First-principles data

Crystal & Space group & Method & Result \\
\hline
ZnSn2O3 & #36 & r2SCAN with independent particles and HSE06's gap & Abbe number (νd) 9.1; spread in the absorption edge across light polarizations 0.25 eV; IPA optical dielectric constant 4.91; photovoltaic efficiency limit for an absorber thickness of 500 nm 2.9 %; α(589 nm) 0.00 per μm \\
Tl4MgNb2O8 & #12 & r2SCAN with independent particles and HSE06's gap & Abbe number (νd) 14.1; spread in the absorption edge across light polarizations 0.58 eV; IPA optical dielectric constant 4.37; photovoltaic efficiency limit for an absorber thickness of 500 nm 1.7 %; α(589 nm) 0.00 per μm \\
LiCa3Mg5P5S & #156 & r2SCAN with independent particles and G0W0's gap & Abbe number (νd) 13.4; spread in the absorption edge across light polarizations 0.10 eV; IPA optical dielectric constant 5.93; photovoltaic efficiency limit for an absorber thickness of 500 nm 0.4 % \\
Cu4Mg2HfTiO8 & #5 & r2SCAN with independent particles and HSE06's gap & Abbe number (νd) 9.8; spread in the absorption edge across light polarizations 0.01 eV; IPA optical dielectric constant 5.01; photovoltaic efficiency limit for an absorber thickness of 500 nm 4.0 %; α(589 nm) 0.00 per μm \\
magnesium nitride (Mg3N2) & #206 & r2SCAN with independent particles and G0W0's gap & Abbe number (νd) 17.3; spread in the absorption edge across light polarizations 0.00 eV; IPA optical dielectric constant 4.29; photovoltaic efficiency limit for an absorber thickness of 500 nm 2.1 %; α(589 nm) 0.00 per μm \\
rubidium niobate (RbNbO3) & #99 & r2SCAN with independent particles and HSE06's gap & Abbe number (νd) 19.2; spread in the absorption edge across light polarizations 1.30 eV; IPA optical dielectric constant 4.72; photovoltaic efficiency limit for an absorber thickness of 500 nm 0.3 %; α(589 nm) 0.00 per μm \\